A B–vacancy defect pair (B_Si–v_C) in 3C-silicon carbide (3C polytype, charge +1, C3v symmetry) was studied in PBEsol at r2SCAN's lattice, where its average distance between the defect B atom and 3 neighboring C atoms equals 1.632 Å.